[Meep, on r2SCAN with the gap of G0W0 from r2SCAN] trigonal Nd2Cd6S9 (space group P-31m, no. 162), gap: G0W0, wavelength: 193, period: 100, width: 30, height: 150: polarization extinction ratio (PER) of the wire grid at 193 nm = 41.0 dB, wire-grid polarizer transmittance at 193 nm = 26 %